Calculated properties

Sc₄SnC₂Se (space group P6̄m2, No. 187), neutral missing carbon atom (V_C), pure-element reservoirs, 32-atom supercell
functional: OFR2
remark: doubtful: it includes the strain energy of another functional's geometry
energy of formation: 2.02 eV